When tetragonal RhRuTi6 (space group I4/mmm, no. 139) is calculated with MS-PBEl, the density of states within about 0.2 eV of the Fermi level is 1.173 states/eV per atom.
When monoclinic C7H8N2O2 (space group Cc, no. 9) is calculated with r²SCAN+rVV10 (remark: doubtful: it includes the strain energy of another functional's geometry), the formation energy is -0.17 eV per atom.
We ran GGA-PBEsol on tetragonal B2Zr3 (space group P4/mbm, no. 127) and found that its density of states within about 0.2 eV of the Fermi level is 1.004 states/eV per atom, its shear modulus (Hill average) is 80.48 GPa, its Young's modulus (Hill average) is 205.9 GPa, its elastic constant C11 is 270.0 GPa, its elastic constant C12 is 94.52 GPa and its elastic constant C13 is 110.8 GPa.
When monoclinic Rb2S4Sn2Sr (space group C2/m, no. 12) (+2% isotropic strain within the (001) plane) is calculated with HSEsol, the calculated smallest direct gap is 1.460 eV.